With rVV10, we obtain for rhenium tungsten zirconium sulfide (ReWZr2S8) (#156) an average DOS within approximately ±0.4 eV of the Fermi level of 0.388 states/eV per atom. With hybrid DFT (HSE06), we obtain for Ca7Sb3O2 (I4/mmm) an average DOS within approximately ±0.4 eV of the Fermi level of 0.310 states/eV per atom. With DFT (PBEsol), we obtain for Mg2AgO6I (#146) (R3 ordered phase, 62% dissimilar pairs) an average DOS within approximately ±0.4 eV of the Fermi level of 0.220 states/eV per atom and an energy measured from that of the R3 ordering with an unlike-pair fraction of 100% of 81.61 meV per atom. With DFT (r2SCAN), we obtain for orthorhombic lanthanum titanium trioxide (uniaxial ε_[001] = +1.6%, ε⊥ = 0) an average DOS within approximately ±0.4 eV of the Fermi level of 0.499 states/eV per atom, a strain energy of 2.493 meV per atom and a uniaxial stress σ (positive in tension) of 4.439 GPa. With MS-PBEl, we obtain for V6AlGa (P-4m2) an average DOS within approximately ±0.4 eV of the Fermi level of 1.249 states/eV per atom, a spin polarisation near the Fermi level of -9.29 % and a maximum local spin moment of 0.499 μB. With N12, we obtain for lithium rhenium sulfide (Li2ReS3) (#167) an average DOS within approximately ±0.4 eV of the Fermi level of 0.482 states/eV per atom. Calculations on zirconium titanium germanide (Zr2Ti3Ge4) (#14) ((001) biaxial strain, ε = +2.4%) with DFT (PBEsol) yield an average DOS within approximately ±0.4 eV of the Fermi level of 0.622 states/eV per atom, a strain energy of 16.68 meV per atom and a mean in-plane normal stress in the tension-positive convention of 6.857 GPa. Calculations on Hf3TiC2S2 (#156) with DFT-LDA yield an average DOS within approximately ±0.4 eV of the Fermi level of 0.236 states/eV per atom. Calculations on intermetallic TaMoCo5Pt (#38) with DFT (PBEsol) yield an average DOS within approximately ±0.4 eV of the Fermi level of 0.870 states/eV per atom, a spin polarisation near the Fermi level of -6.95 % and a maximum local spin moment of 0.493 μB. With DFT-LDA, we obtain for intermetallic HfCo2Sn (#221) (remark: doubtful) an average DOS within approximately ±0.4 eV of the Fermi level of 0.886 states/eV per atom and an energy difference ΔE with respect to the Fm-3m ordered configuration of 129.1 meV per atom. Calculations on intermetallic Ta5VRhNi (#1) (P1 ordered phase, 58% dissimilar pairs) with hybrid DFT (HSE06) yield an average DOS within approximately ±0.4 eV of the Fermi level of 0.636 states/eV per atom. With rev-vdW-DF2, we obtain for V3Ti2Se7Te3 (P3m1) (on the lattice of Hf3Ti2Se7Te3) an average DOS within approximately ±0.4 eV of the Fermi level of 0.730 states/eV per atom, a spin polarisation near the Fermi level of 55.62 % and a maximum local spin moment of 1.387 μB. Calculations on cobalt nickel silicide (CoNi4Si10) (#12) (uniaxial strain ∥ [001]: -1%) with DFT (PBEsol) yield an average DOS within approximately ±0.4 eV of the Fermi level of 0.232 states/eV per atom, a strain energy of 1.107 meV per atom and a uniaxial stress σ (positive in tension) of -2.707 GPa. With WC, we obtain for silver aluminum telluride (#38) an average DOS within approximately ±0.4 eV of the Fermi level of 0.208 states/eV per atom. Calculations on Ga4Al2N3AsP2 (#146) (ε_biax = +2.4% in the (0001) plane, all other strains zero) with BLYP yield an average DOS within approximately ±0.4 eV of the Fermi level of 0.081 states/eV per atom. Calculations on Ti2W10Al3Cu (Fmm2) (+3% biaxial strain in the (001) plane) with DFT (r2SCAN) yield an average DOS within approximately ±0.4 eV of the Fermi level of 0.742 states/eV per atom, a strain energy of 40.39 meV per atom and a mean in-plane normal stress in the tension-positive convention of 13.43 GPa.